{"compound": "Cd2P3I", "space_group": "C2/c, No. 15", "system": "(001) surface plane, 7.4 Å film", "method": "DFT-PBEsol", "ionization potential (IP) [eV]": 4.80}
{"compound": "alpha-molybdenum diboride", "system": "(11-20) surface plane, 7.5 Å film", "method": "r2SCAN+SOC", "average DOS within approximately ±0.2 eV of the Fermi level [states/eV per atom]": 0.641}
{"compound": "RuCuAl4", "space_group": "P2_1/m, No. 11", "method": "DFT-PBEsol", "formation energy per atom [eV atom⁻¹]": -0.23}
{"compound": "rock-salt SrO", "space_group": "Fm-3m", "system": "(001) surface, 7.7 Å film", "experiment": "bulk SrO (Fm-3m): band gap 5.7 eV", "method": "HSE06@PBE", "calculated band gap [eV]": 3.77}
{"compound": "Ga3Te2S", "system": "two-dimensional structure", "method": "DFT-r2SCAN", "formation energy per atom [eV atom⁻¹]": -0.51}
{"compound": "SiGeO4", "space_group": "P2_1, No. 4", "method": "DFT-r2SCAN", "calculated lowest direct band-gap energy E_dir [eV]": 5.199}
{"compound": "hafnium nitride chloride", "space_group": "R-3m, No. 166", "system": "Hf_i (q = 0), under +1.6% of biaxial strain in the (0001) plane (on the ordered crystal's own axes), 24-atom cell", "method": "DFT (LDA)", "remark": "doubtful: the moment doesn't fit the electron count, so bands are partly filled on this k-mesh", "total spin moment m_s of the cell [Bohr magnetons]": 1.591, "maximum site-projected spin moment [Bohr magnetons]": 0.703}
{"compound": "Ba2ZnO3", "space_group": "C2/c", "system": "(001) surface, 18.7 Å film", "method": "DFT (LDA)", "electron affinity χ [eV]": 1.28}
{"compound": "InGaSSe", "space_group": "R3m", "system": "Cd substituting for In, 1 in 7", "method": "PET-OMat-S+D3(BJ) (machine-learned potential)", "substitution energy E_sub [eV]": 0.70}
{"compound": "GeSb4Te4", "space_group": "P-3m1, No. 164", "system": "Sb_Ge (q = 0), 36-atom cell", "method": "DFT-PBE", "average nearest-neighbor outward relaxation at the defect site [Å]": 0.076, "maximum host-atom displacement [Å]": 0.103}
{"compound": "GeCu2O4", "space_group": "Fddd, No. 70", "system": "In_Ge, 1 in 4", "method": "PBE+D3", "remark": "doubtful: it includes the strain energy of another functional's geometry", "substitution energy E_sub [eV]": 0.64}
{"compound": "BaSrZrTiO6", "space_group": "Pmmm, No. 47", "method": "MACE-MPA-0 (machine-learned potential)", "atomic volume [Å³ per atom]": 13.9}